Crystal & Space group & Case & Theory & Remark & Result \\
\hline
solid-to-gas conversion of 1/2 Ta$_2$Br$_{10}$ into TaBr$_5$ & - & molecular solid, C2/m, 3 f.u. per primitive cell & r²SCAN+rVV10//rev-vdW-DF2 & the same calculation in rev-vdW-DF2 missed its lab check on differences between like compounds & sublimation energy at 0 K without ZPE 101.4 kJ mol⁻¹; sublimation enthalpy ΔH$_{sub}$ at 298 K 96.5 kJ mol⁻¹ \\
added Y atom in a-Al$_2$O$_3$ & - & total charge +3, E$_F$ halfway between the band edges, sample mean over cells with the metal at each cell's lowest-energy site & PBEsol on r²SCAN geometries & not checked against measurements; a learned potential made the glass; the glass settled further in some cells & solution energy with respect to elemental bulk Y -3.92 eV; E$_{sol}$ (ref. free Y atom) -8.53 eV \\
ZnO & P63mc & wurtzite structure, in shear on (11-20) along [0001], other stresses relaxed & r²SCAN & - & minimum phonon frequency over q-points commensurate with a small supercell at a shear strain of 17.5% (excluding acoustic modes at Γ, imaginary given as negative) 1.88 THz; minimum phonon frequency over q-points commensurate with a small supercell at a shear strain of 24.5% (excluding acoustic modes at Γ, imaginary given as negative) 1.70 THz \\
amorphous In-Ga-Zn oxide (In:Ga:Zn = 4:2:3) & - & In atom (bonded to 6 O at 2.13 to 2.41 Å), defect-free, quenched sample 6 & LAK on r²SCAN geometries & such values missed their lab check, which had only other elements; a learned potential made the glass & quadrupole coupling constant C_Q of ¹¹⁵In 157 MHz \\
rock-salt magnesium oxide & - & lithium at the magnesium position neighboring the oxygen vacancy (Li$_{\mathrm{Mg}}$–V$_{\mathrm{O}}$), most stable geometry for each charge state & r²SCAN & not checked against measurements & relaxation volume in charge state -1 with the Fermi level at the valence band maximum 2.3 Å³; Ω$_{rel}$ for q = -1 with E$_F$ at the conduction-band minimum -7.5 Å³; minimum dE_f/dε over defect orientations for biaxial tensile strain in the (001) plane, q = -1, E$_F$ at the VBM -36 meV/%; largest (most positive) strain derivative of the formation energy among defect orientations, (001) biaxial tension, charge state -1, Fermi level at the valence band maximum -32 meV/%; rate of change of the formation energy with uniaxial-stress tensile strain along [110], q = -1, Fermi energy at the valence band edge, lowest value over orientations -17 meV/%; upper limit over orientations of the formation energy vs. tensile strain slope, uniaxial stress along [110], charge -1, Fermi energy at the valence band edge -15 meV/% \\
substitutional Cu on Ru sites at the RuAl(110)/TiN(111) interface (N-terminated TiN) & - & 1.64 nm² of interface per solute atom, surface cell ratio 13:21, relative rotation 11.3°, residual TiN strain 1.7% / -1.2% & r²SCAN & this method missed its lab check; an idealized interface, with no sites tried inside the TiN; the host has moments that may be an artifact & Δ(2γ_int) per solute atom in the Rice-Wang model, solute on the RuAl fracture surface (negative = embrittling) -0.03 eV; areal change in work of separation caused by the solute (negative if embrittling), solute on the RuAl fracture surface 0.00 J/m² \\
OH-terminated 4H-SiC(0001) (one OH per surface Si atom) & - & reaction O-H* + MoOCl4 → O-MoOCl3* + HCl, A = 0.98 nm², P = 10 Pa & transition-state theory on rev-vdW-DF2//r²SCAN+rVV10 & this method missed its lab check on sticking probabilities; a higher saddle may lie on the way; on the hexagonally stacked one of this polytype's two terraces & log10 of the rate constant of the reverse reaction in s⁻¹ at 250 °C 9.8; log10 of the fraction of impinging molecules that react at 250 °C -12.1 \\
a-InGaZnO$_4$ cooled at a rate of 3 × 10¹² K/s & - & O atom (bonded to 1 In, 1 Ga and 2 Zn; 3.25 Å from the defect) at an O vacancy (charge +2; the missing O was bonded to 2 In, 1 Ga and 1 Zn; nearest metals In at 2.3 Å, Zn at 2.4 Å, In at 2.4 Å, Ga at 2.7 Å and Zn at 3.2 Å) & LAK on r²SCAN geometries & such values missed their lab check; a learned potential made the glass & NQCC C_Q for ¹⁷O 1.18 MHz \\
CH$_3$CH$_2$CH$_3$* dissociation to CH$_3$CH$_2$CH$_2$* + H* at the (211) surface of iridium & - & - & optB88-vdW//rev-vdW-DF2 & not checked against measurements & reaction energy at infinite separation of the adsorbed species -0.65 eV \\
zinc-blende boron nitride & - & titanium at an interstitial site (Ti$_{\mathrm{i}}$) & HSE & a lower state may be missing; less sure for a partly filled d or f shell; the host's gap may be too narrow; this method missed its lab check & (4+/3+) level relative to the valence band maximum 0.62 eV; (4+/3+) level's depth below the conduction band minimum 5.17 eV; (3+/2+) level relative to the valence band maximum 1.46 eV; (3+/2+) level's depth below the conduction band minimum 4.33 eV \\
amorphous indium gallium zinc oxide with an atomic ratio of In:Ga:Zn = 5:1:6 & - & O atom (bonded to 1 In and 3 Zn; 2.53 Å from the defect) (the higher in coupling of 2 such) at interstitial H (charge -1; as H on metal; nearest metals In at 1.9 Å, Zn at 1.9 Å, Zn at 2.4 Å, In at 2.5 Å and Ga at 3.2 Å) & LAK on r²SCAN geometries & such values missed their lab check; a learned potential made the glass; usually not the lowest form at this charge & NQCC C_Q for ¹⁷O 1.16 MHz \\
an adlayer of OH on Mo(110) & - & 1.12 nm² cell & optB88-vdW//rev-vdW-DF2 & at best metastable in rev-vdW-DF2 & average formation energy per adsorbate at a coverage of 15.2 nm⁻², relative to gas-phase H$_2$O and H$_2$ -1.13 eV \\
pair of neutral Si and Mo atoms in vacuum & - & lowest state found, E(AB) − E(A) − E(B) & scalar-relativistic Hartree-Fock & not checked against measurements & potential energy of interaction with the atoms 0.2 Å apart 10759.2 eV; potential energy of interaction with the atoms 0.25 Å apart 6593.6 eV; potential energy of interaction with the atoms 0.3 Å apart 4309.0 eV; potential energy of interaction with the atoms 0.35 Å apart 2983.3 eV; potential energy of interaction with the atoms 0.4 Å apart 2154.5 eV; potential energy of interaction with the atoms 0.45 Å apart 1561.1 eV \\
amorphous indium gallium zinc oxide with an atomic ratio of In:Ga:Zn = 2:1:1 & - & O atom (bonded to 2 In and 1 Ga; 2.83 Å from the defect) at an O vacancy (charge 0; the missing O was bonded to 1 In and 2 Ga; nearest metals In at 1.5 Å, Ga at 1.7 Å, Ga at 2.8 Å, Zn at 3.2 Å and Zn at 3.3 Å) & LAK on r²SCAN geometries & such values missed their lab check; a learned potential made the glass & NQCC C_Q for ¹⁷O -3.76 MHz \\
wurtzite GaN with B on 4.17% of the cation sites & - & (0001) film at -1% biaxial strain, one quasi-random Ga46B2N48 cell & r²SCAN+rVV10 & - & mean Z* of Ga normal to the c axis 2.61 e; average Born effective charge of Ga, ∥ c 2.76 e; mean Z* of B normal to the c axis 2.38 e; average Born effective charge of B, ∥ c 2.44 e; mean Z* of N normal to the c axis -2.60 e; average Born effective charge of N, ∥ c -2.75 e \\
amorphous indium gallium zinc oxide with an atomic ratio of In:Ga:Zn = 4:1:1 & - & In atom (with a share of the trapped electrons; neighbours O at 2.14, 2.24, 2.27 and 2.31 Å; nearest metal Zn at 2.80 Å; 2.67 Å from the defect) at interstitial H (charge -1; as a hydroxyl; nearest metals In at 2.3 Å, Zn at 2.4 Å, In at 2.5 Å, Zn at 2.5 Å and In at 2.7 Å) & r²SCAN & not checked against measurements; a learned potential made the glass; it may ionize in a larger cell; metals trap two of the electrons, and in HSE06 such forms are almost never as stable as charge +1; without the cell's charged background, about 0.2 eV higher per unit of positive charge; with the core hole its sign may differ & In 1s binding energy shift in the initial-state approximation, relative to the In mean in the pristine film 0.23 eV; In 1s binding energy shift without final-state effects, relative to the same atom in the absence of the defect 0.35 eV \\
rutile TiO2 with 1 Sn for Ti in 8 formula units & - & (110) film at +2% biaxial strain, space group Cm, the ideal rutile cell's axes a ≤ b & LDA & not checked against measurements; the cell is polar, so this may be a frozen ferroelectric's response; undoped rutile TiO2 comes out much too soft; includes local shifts around the defects & ionic polarization P$_{ion}$ (nominal charges) 7.7 μC cm⁻² \\
gaseous IrO⁺ & - & quintet, cation of: iridium monoxide & r²SCAN-D4//ωB97X-D3(BJ) & the triplet is spin-contaminated, so the true gap may differ much & ΔE$_{elec}$(triplet − quintet) 0.39 eV \\
(La, Al) co-substituted perovskite SrTiO$_3$ (1 La on Sr sites and 1 Al on Ti sites per 4 formula units) & - & lowest-energy arrangement considered, +2% biaxial epitaxial strain, (110) film, SG P1 & GGA-PBEsol & not checked against measurements; for one orientation of the dopants & strain energy E$_{strain}$ relative to the zero-stress cell 44.4 meV per formula unit; mean in-plane stress σ$_∥$ (tension positive) 6.4 GPa \\
rutile TiO$_2$ supercell (8 formula units) with 2 Ga and 1 W substituting for Ti atoms & - & lowest arrangement found, stress-free, space group C2/m, the ideal rutile cell's axes a ≤ b, single domain at 0 K and fixed strain & LDA & the same calculation in r2SCAN+rVV10 missed its lab check; a very soft mode makes the permittivity uncertain along one axis; functionals disagree over twofold along one direction; functionals disagree on whether it's polar; its symmetry isn't settled; undoped rutile TiO2 comes out much too soft & lower bound on the mean static permittivity 250; lower bound on the static permittivity along a 340; lower bound on the static permittivity along b 340; total (ionic + electronic) dielectric constant in the c direction 67.2 \\
bare Au(111) & - & ordered monolayer of the thiol C11H24S (R-SH → RS* + ½ H2, R = undecyl), 3.92 molecules per nm², 2 per cell & r²SCAN+rVV10 on rev-vdW-DF2 geometries & this kind of calculation missed its lab check; without the metal adatoms that real thiolates bind; such changes were mostly too negative; without the herringbone reconstruction & coating-induced work function change -1.34 eV \\
bixbyite indium oxide & - & phosphorus at the oxygen position (P$_{\mathrm{O}}$), total magnetization (μB): 1 for q = +4, 0 for q = +3 & DD-r²SCAN & it has rearranged away from the named sites; one charge is never the lowest (negative U); one vibration describes it poorly; the host also self-traps holes; such values missed their lab check & full width at half maximum of the emission band at 0 K for hole capture at charge +3 0.34 eV \\
amorphous indium gallium zinc oxide with an atomic ratio of In:Ga:Zn = 1:2:1 & - & H atom (neighbours Ga at 1.58 Å (which has 3 O); nearest O at 2.69 and 2.72 Å) at an O vacancy holding one H (charge 0; as H on metal; the missing O was bonded to 3 In and 1 Ga; nearest metals Ga at 2.2 Å, In at 2.4 Å, In at 2.5 Å, In at 2.6 Å and Zn at 3.1 Å) & LAK on r²SCAN geometries & not checked against measurements; a learned potential made the glass; it may ionize in a larger cell; this form is never the stable one in HSE06 & A$_{iso}$(¹H) 19.1 MHz; weakest principal hyperfine coupling to the hydrogen-1 nucleus 16.3 MHz; principal value of A(¹H) with the second-largest magnitude 16.9 MHz; ¹H hyperfine coupling tensor principal component (largest in magnitude) 24.0 MHz \\
Si(100)-(2×1):H with one H per dimer atom & - & reaction Si-H* + Hf(NEtMe)4 → Si-NEtMe* + HfH(NEtMe)3 (Hf(NEtMe)4 = tetrakis(ethylmethylamido)hafnium), A = 1.18 nm², P = 10 Pa & transition-state theory on rev-vdW-DF2//r²SCAN+rVV10 & this method missed its lab check on sticking probabilities; a higher saddle may lie on the way; an unconfirmed saddle; crowded by its periodic images; from a constrained structure, not a true saddle; with estimated vibrations & log10 of the net turnover frequency in s⁻¹ at 150 °C, neglecting competing reactions -8.5; log10 of the net turnover frequency in s⁻¹ at 250 °C, neglecting competing reactions -7.8; log10 of the net turnover frequency in s⁻¹ at 350 °C, neglecting competing reactions -7.3; log10 of the net turnover frequency in s⁻¹ at 450 °C, neglecting competing reactions -6.9 \\